Calculated properties

Task: estimate the r2SCAN+rVV10 result for the reaction O-Ge(OEt)3* + Te(SiMe3)2 → O-Ge(OEt)2(Te(SiMe3))* + SiMe3(OEt) (ligand swap with a co-reactant; following O-H* + Ge(OEt)4 → O-Ge(OEt)3* + EtOH; the grafted Ge is bonded to one O of the surface) on α-cristobalite SiO2(101) with 4.9 single silanols per nm² (1.63 nm² cell) (remark: charges from the smooth valence density).
Answer: Bader charge of the reacting Ge atom at the transition state 2.18 e, Bader charge of the reacting O atom at the transition state -1.25 e, Bader charge of the reacting Te atom at the transition state -0.61 e and Bader charge of the reacting Si atom at the transition state 2.57 e